{"compound": "gaseous Bi(SH)3", "system": "name: tris(sulfanyl)bismuth", "method": "G0W0@ωB97X-D3(BJ)//ωB97X-D3(BJ)", "electron binding energy of occupied level 1, numbered downward from the highest with degenerate levels taken together [eV]": 9.2}
{"compound": "the gas-phase oxidative addition TaHCp2 + Cl2 → TaHCp2Cl2", "method": "r2SCAN-D4//ωB97X-D3(BJ)", "remark": "the same calculation in ωB97M-V missed its lab check on transition metals' reaction enthalpies; strong spin-orbit coupling is left out", "molar reaction enthalpy ΔrH at T = 298 K [kJ/mol]": -456.7}
{"compound": "amorphous In-Ga-Zn oxide (In:Ga:Zn = 2:3:1)", "system": "O atom (bonded to 1 Ga and 2 Zn; 3.25 Å from the defect) at an O vacancy holding two H (charge +2; as one H on metal and a hydroxyl; the missing O was bonded to 1 In and 2 Ga; nearest metals Ga at 1.9 Å, In at 1.9 Å, Ga at 3.1 Å, Ga at 3.2 Å and Ga at 3.6 Å)", "method": "r²SCAN", "remark": "not checked against measurements; a learned potential made the glass; includes a lasting rearrangement of the glass; without the cell's charged background, about 0.2 eV higher per unit of positive charge; with the core hole its sign may differ", "initial-state O 1s binding energy relative to the average for oxygen in the defect-free film [eV]": -0.88, "O 1s binding energy shift in the initial-state approximation, relative to the same atom without the defect [eV]": -0.06}
{"compound": "SiO2", "space_group": "P41212", "system": "α-cristobalite structure, in tension along [100], other stresses relaxed", "method": "r²SCAN", "elastic strain energy per atom under a tensile strain of 1% [meV per atom]": 0.2, "elastic strain energy per atom under a tensile strain of 2.5% [meV per atom]": 1.5, "elastic strain energy per atom under a tensile strain of 5% [meV per atom]": 6.0, "elastic strain energy per atom under a tensile strain of 6.2% [meV per atom]": 9.4, "elastic strain energy per atom under a tensile strain of 6.9% [meV per atom]": 11.4, "elastic strain energy per atom under a tensile strain of 7.5% [meV per atom]": 13.5}
{"compound": "diamond-cubic germanium", "space_group": "#227", "system": "N–C complex (N_{Ge}–C_{Ge}), at the measured lattice, charge -2, spin 1/2, about C1 symmetry, nucleus: Ge with 3 Ge at 2.49 to 2.53 Å, with the most spin", "method": "PBEsol on HSE06 geometries", "remark": "probably depends on the cell's size", "net spin within the atom's Voronoi cell [electrons]": 0.127}
{"compound": "gaseous GeH3(OMe)", "system": "name: methoxygermane", "method": "binary-encounter-Bethe (BEB) theory on G0W0 levels//ωB97X-D3(BJ)", "remark": "not checked against measurements", "electron-impact ionization rate constant (Maxwellian EEDF, Te = 2 eV) [m³/s]": 1.6e-16, "electron-impact ionization rate constant (Maxwellian EEDF, Te = 3 eV) [m³/s]": 1.5e-15, "electron-impact ionization rate constant (Maxwellian EEDF, Te = 5 eV) [m³/s]": 1.1e-14, "electron-impact ionization rate constant (Maxwellian EEDF, Te = 10 eV) [m³/s]": 6.3e-14}
{"compound": "4H-silicon carbide", "system": "F–Sc complex (F_{i}–Sc_{Si}), 4H polytype, charge -1, spin 1/2, on the quasi-cubic site of Si, about C1 symmetry, nucleus: Sc with 1 F at 2.11 Å and 4 C at 2.11 to 2.26 Å, part of the defect, 2.26 Å from the atom with the most spin", "method": "DD-PBE0 on HSE06 geometries", "remark": "not checked against measurements; this charge is never the stable one", "CQ(⁴⁵Sc) [MHz]": 17.3}
{"compound": "B1 N1", "space_group": "F4̄3m", "system": "substitutional Zn on the B site, charge +1, spin 1, about C3v symmetry, nucleus: N with 4 B at 1.56 to 1.57 Å, 2.39 Å from the atom with the most spin, mean of 6 alike", "method": "HSE06", "principal component of A(¹⁴N) with the smallest absolute value [MHz]": 0.28, "principal component of A(¹⁴N) with the second-largest magnitude [MHz]": 0.43, "largest-magnitude principal value of the ¹⁴N hyperfine tensor [MHz]": 5.35, "core-polarization correction to the ¹⁴N Fermi-contact hyperfine coupling [MHz]": -1.68}
{"compound": "surface reaction MoI4* + SiI3* → MoI3* + SiI4* on the mixed Mo/Si-terminated (110) surface of tetragonal MoSi2", "method": "rev-vdW-DF2", "remark": "this method puts whole depositions too far uphill", "ΔEr (each adsorbed species calculated separately) [eV]": 1.16}
{"compound": "gas-phase ligand-exchange reaction NbCl5 + In(CH3)3 → Nb(CH3)Cl4 + In(CH3)2Cl", "method": "ωB97X-D3(BJ)", "length of the first reactant's niobium–chlorine bond undergoing reaction [Å]": 2.30, "Mayer bond order of the first reactant's reacting niobium–chlorine bond": 1.13, "Nb Hirshfeld charge (first reactant) [e]": 0.74, "In–C interatomic distance for the bond undergoing reaction in the second reactant [Å]": 2.15, "MBO(In–C) for the reacting bond in the second reactant": 1.03, "Hirshfeld charge at the In center of the second reactant [e]": 0.60}
{"compound": "oxygen interstitial near the heterointerface of an amorphous HfO2 film on amorphous In2O3", "system": "2.5 Å into the amorphous HfO2 from interface 1, bonded to 2 Hf + 1 O at charge +2, bonded to 3 Hf at charge -2", "method": "TASK", "remark": "one site in one model; includes a wider rearrangement of the stack; the defect moves or rebonds away from this site; not converged with the cell's size; its depth differs with its charge; the same calculation in HSE06 missed its lab check", "+2/-2 trap level above the valence band edge of amorphous In2O3 [eV]": 0.20}
{"compound": "monoclinic HfO2", "space_group": "P21/c", "system": "F on O's site next to Ti on Hf's site, on the O site with 3 Hf neighbours at a mean 2.08 Å, net spin 0 μB at charge +1 and 1 μB at charge 0, in a metastable form at charge 0", "method": "HISS", "remark": "such values missed their lab check", "PL FWHM (0 K, electron capture, initial charge +1) [eV]": 0.63}